Calculated properties

We ran HSE06 on interstitial nickel in cassiterite (SnO2) (q = +2, 2 unpaired spins) and found that its Ni–O interatomic distance (2 closest O neighbours) is 1.91 angstrom, its Ni–O stretching force constant for the 2 nearest O neighbors is 11.6 eV/Å², its distance from Ni to each of its 3rd to 6th closest O neighbors is 2.14 angstrom and its k_stretch(Ni–O) for the 3rd–6th nearest O is 1.7 eV/Å².